Computed values

r2SCAN+rVV10 predicts that RbGaTe2 (C2/m) has a shear modulus G of 8.1 GPa and a tensile modulus of 20.6 GPa.